optB88-vdW//r²SCAN+rVV10 predicts that H2 adsorbed on a full inhibitor layer of butanethiol (bound by BuSH + OH* → C4H9S* + H2O; 3.3 per nm²) on amorphous HfO2 with 6.7 OH per nm² (1.19 nm² cell) (remark: r2SCAN+rVV10 missed its lab check on layers' densities and losses; one patch of a glass that a learned potential made) has a ΔE_ads for the molecularly adsorbed state (negative = stable) of -0.04 eV.
r²SCAN+rVV10 predicts that tricarbonyl(cycloheptatriene)molybdenum adsorbed on a full inhibitor layer of (dimethylamino)trimethylsilane (bound by SiMe3(NMe2) + H* → SiC3H9* + C2H7N; 2.8 per nm²), less one molecule per cell, on a-SiO2 slab with 4.1 surface OH per nm² (1.45 nm² cell) (remark: not checked against measurements; one patch of a glass that a learned potential made; the slab has a lower form) has a ΔE_ads for the molecularly adsorbed state (negative = stable) of -0.76 eV.
ωB97M-V//r²SCAN+rVV10 gives HfCl4 adsorbed on a full inhibitor layer of benzenethiol (bound by PhSH + NH2* → C6H5S* + NH3; 3.4 per nm²) on amorphous Si3N4 with 4.3 NH2 and 4.3 NH per nm² (1.16 nm² cell) (remark: not checked against measurements; one patch of a glass that a learned potential made; the slab has a lower form) a ΔE_ads for the molecularly adsorbed state (negative = stable) of -0.55 eV.
optB88-vdW//r²SCAN+rVV10 gives tricarbonyl(1,3-cyclohexadiene)ruthenium adsorbed on a full inhibitor layer of butanal (bound by butanal → C4H7O* + ½ H2; 3.8 per nm²) on bare Ru(0001) surface (1.57 nm² cell) (remark: not checked against measurements) a ΔE_ads for the molecularly adsorbed state (negative = stable) of -0.87 eV.
r²SCAN+rVV10 predicts that MoOCl4 adsorbed on a full inhibitor layer of trimethoxy(propyl)silane (bound by Si(nPr)(OMe)3 → SiC5H13O2* + CH2O* + ½ H2; 2.0 per nm²) on bare W(110) surface (1.48 nm² cell) (remark: not checked against measurements; the adsorbed precursor is ionized, so this holds only at about one per cell) has a ΔE_ads for the molecularly adsorbed state (negative = stable) of -2.86 eV.
optB88-vdW//r²SCAN+rVV10 predicts that MoF6 adsorbed on a full inhibitor layer of aniline (bound by aniline → C6H6N* + ½ H2; 4.5 per nm²), less one molecule per cell, on clean (100) surface of TiN (1.78 nm² cell) (remark: not checked against measurements; it binds more strongly between the inhibitors; the adsorbed precursor is ionized, so this holds only at about one per cell) has a ΔE_ads for the molecularly adsorbed state (negative = stable) of -1.36 eV.
HSE06-D3(BJ)//r²SCAN+rVV10 gives Mo(C6H6)2 adsorbed on a full inhibitor layer of acetylacetone (enol) (bound by Hacac + OH* → C5H7O2* + H2O; 3.6 per nm²), less one molecule per cell, on a-Al2O3 slab with 7.2 surface OH per nm² (1.11 nm² cell) (remark: not checked against measurements; a structure isn't fully relaxed; one patch of a glass that a learned potential made; the slab has a lower form) a ΔE_ads for the molecularly adsorbed state (negative = stable) of -0.58 eV.
rev-vdW-DF2//r²SCAN+rVV10 predicts that HfCl4 adsorbed on a full inhibitor layer of methanethiol (bound by MeSH → CH3S* + ½ H2; 6.1 per nm²), less one molecule per cell, on bare Cu(111) surface (1.48 nm² cell) (remark: not checked against measurements; the inhibitors move aside, over an unknown barrier) has a ΔE_ads for the molecularly adsorbed state (negative = stable) of -1.53 eV.